- adsorbed W monomer on Al(111) with a quarter monolayer of W alloyed into the top layer: r2SCAN+rVV10 (remark: the added element's arrangement is assumed) d_min(adatom–Al) at the saddle point of the lowest-energy hopping path 2.37 Å, zTS − z_top(clean) for the lowest-barrier hop 1.13 Å, size of the adatom's Hirshfeld spin moment at the activated state of the easiest hop 1.24 Bohr magnetons